First-principles data

Task: estimate the DFT-r2SCAN result for SrLaPt2P2 (space group P-3m1, trigonal).
Answer: a 4.174 Å and c-axis lattice parameter 8.595 Å